Simulation summary

rev-vdW-DF2 run on Sc₂MgTe₄ (C2/m) finished: mass per unit volume = 5.17 g/cm3
r2SCAN+rVV10 run on beta-sodium borohydride (P4₂/nmc) finished: mass per unit volume = 1.20 g/cm3, cohesive energy per atom = 3.19 eV per atom [experimental value: NaBH4 (Fm-3m): density 1.07 g/cm³]
r2SCAN run on Ti₃S₄ (C2/m) finished: mass per unit volume = 3.75 g/cm3, energy relative to competing phases = 35 meV/atom, cohesive energy per atom = 5.32 eV per atom, electronic DOS g(EF) = 0.54 per eV per atom [experimental value: density 3.798 g/cm³ (monoclinic superstructure of NiAs type, powder, pycnometry)]
r2SCAN run on Pd₂Mn (Pnma) finished: mass per unit volume = 9.96 g/cm3, energy relative to competing phases = -13 meV/atom, cohesive energy per atom = 4.26 eV per atom, electronic DOS g(EF) = 0.20 per eV per atom
r2SCAN+U run on VSi₂O₆ (C2/c) finished: mass per unit volume = 3.30 g/cm3, energy relative to competing phases = 64 meV/atom
r2SCAN run on CoFe₂Mn (Fm3̄m) finished: mass per unit volume = 7.76 g/cm3, energy relative to competing phases = 195 meV/atom, cohesive energy per atom = 4.28 eV per atom, electronic DOS g(EF) = 0.93 per eV per atom
r2SCAN+U run on HfTi2O6 (C2/m) finished: mass per unit volume = 5.93 g/cm3, energy relative to competing phases = 64 meV/atom
r2SCAN run on Au₂La (P6/mmm) finished: mass per unit volume = 12.14 g/cm3, cohesive energy per atom = 4.48 eV per atom, electronic DOS g(EF) = 0.722 per eV per atom